Computed values

Sr2CaF6 (Immm, no. 71), under an applied pressure of 15 GPa; PBE+D4; electron effective mass: 0.54 m_e
ScZnInO4 (R3m, no. 160); LDA; electron effective mass: 0.26 m_e
TaVO5 (C2/m, no. 12); PBE (remark: doubtful); electron effective mass: 0.97 m_e
Zn2SeTe (P3m1); RPBE; electron effective mass: 0.08 m_e
Na4SSe (P4/mmm, no. 123), +2% biaxial strain parallel to (001); LDA; electron effective mass: 0.24 m_e
Sr2HfTiO6 (Amm2, no. 38), -4.5% strain along the [010] axis, no transverse cell relaxation; PBEsol; electron effective mass: 1.24 m_e
Sr2CP2Cl2 (C2/m, no. 12), -1% biaxial strain parallel to (001); PBE (remark: doubtful); electron effective mass: 3.11 m_e
Si2N2O (Cmc2_1, no. 36), +3% biaxial strain parallel to (100), zero out-of-plane strain; WC; electron effective mass: 0.52 m_e